At the PET-OMAD-S (machine-learned potential) level, CaBa₃S₄ (No. 221) (remark: doubtful: the cell and its end members may not have kept one structure) shows a CaS–BaS mixing energy (Fm-3m endmembers as reference) of 81.05 meV/atom.